Calculated properties

Q: What does PBE give for GaBNSb (No. 160) (P = 6 GPa)?
A: The volume is 15 Å³/atom.